Calculated properties

According to r2SCAN, tetragonal InNiAs [P4/nmm, tetragonal] has a calculated band gap E_g of 0.00 eV.